Crystal  Case  Method  Remark  Result
isolated As⁰–Hg⁰ atom pair  energies in the center-of-mass system, classical scattering by the repulsive branch of the lowest state identified  scalar-relativistic Hartree-Fock  not checked against measurements  diffusion cross section at 100 eV 4.94 Å²; diffusion cross section at 300 eV 3.22 Å²; diffusion cross section at 1000 eV 1.83 Å²; diffusion cross section at 3000 eV 1.01 Å²
isolated F⁰–Ca⁰ atom pair  energies in the center-of-mass system, classical scattering by the repulsive branch of the lowest state identified  scalar-relativistic MP2  not checked against measurements  diffusion cross section at 100 eV 2.23 Å²; diffusion cross section at 300 eV 1.28 Å²; diffusion cross section at 1000 eV 0.607 Å²; diffusion cross section at 3000 eV 0.244 Å²
an isolated pair of neutral Sn and Bi atoms  lowest electronic state found, classical scattering by the repulsive part of the potential, by centre-of-mass energy  scalar-relativistic LDA  not checked against measurements  diffusion cross section at 100 eV 5.91 Å²; diffusion cross section at 300 eV 3.94 Å²; diffusion cross section at 1000 eV 2.31 Å²; diffusion cross section at 3000 eV 1.29 Å²
isolated Ca⁰–Xe⁰ atom pair  energies in the center-of-mass system, classical scattering by the repulsive branch of the lowest state identified  scalar-relativistic PBE0  not checked against measurements  diffusion cross section at 100 eV 5.30 Å²; diffusion cross section at 300 eV 3.04 Å²; diffusion cross section at 1000 eV 1.48 Å²; diffusion cross section at 3000 eV 0.733 Å²
an isolated pair of neutral Rb and I atoms  lowest electronic state found, classical scattering by the repulsive part of the potential, by centre-of-mass energy  scalar-relativistic ωB97M-V  not checked against measurements  diffusion cross section at 100 eV 5.90 Å²; diffusion cross section at 300 eV 3.52 Å²; diffusion cross section at 1000 eV 1.88 Å²; diffusion cross section at 3000 eV 0.983 Å²
isolated Ca⁰–W⁰ atom pair  energies in the center-of-mass system, classical scattering by the repulsive branch of the lowest state identified  scalar-relativistic MP2  not checked against measurements; less sure, as one determinant describes the pair poorly  diffusion cross section at 100 eV 4.16 Å²; diffusion cross section at 300 eV 2.62 Å²; diffusion cross section at 1000 eV 1.45 Å²
isolated Ti⁰–Pb⁰ atom pair  energies in the center-of-mass system, classical scattering by the repulsive branch of the lowest state identified  scalar-relativistic Hartree-Fock  not checked against measurements  diffusion cross section at 100 eV 5.11 Å²; diffusion cross section at 300 eV 3.07 Å²; diffusion cross section at 1000 eV 1.64 Å²; diffusion cross section at 3000 eV 0.871 Å²